{"compound": "BN", "space_group": "F-43m", "system": "Si on B's site next to interstitial H, charge +1, spin 1/2, about C3v symmetry, nucleus: B with 4 N at 1.53 to 1.60 Å and 1 H at 1.60 Å, 1.6 Å from the atom with the most spin, mean of 3 alike", "method": "PBEsol on HSE06 geometries", "remark": "this charge is never the stable one", "isotropic component of the boron-11 hyperfine interaction [MHz]": 16.8, "A_dip(¹¹B) (A∥ = A_iso + 2A_dip) [MHz]": 1.74, "¹¹B nuclear quadrupole coupling eQV_zz/h [MHz]": -0.57, "Voronoi spin population of the atom [electrons]": 0.007}
{"compound": "4H-SiC", "system": "complex of B incorporated on the C sublattice and P incorporated on the Si sublattice, 4H polytype, charge +1, spin 1/2, on the quasi-cubic site of C and the quasi-cubic site of Si, about C1 symmetry, nucleus: B with 1 P at 1.87 Å and 3 Si at 1.95 to 2.02 Å, part of the defect and with the most spin", "method": "PBEsol on HSE06 geometries", "isotropic component of the boron-11 hyperfine interaction [MHz]": 8.12, "A_dip(¹¹B) (A∥ = A_iso + 2A_dip) [MHz]": 14.4, "¹¹B nuclear quadrupole coupling eQV_zz/h [MHz]": 0.91, "Voronoi spin population of the atom [electrons]": 0.207}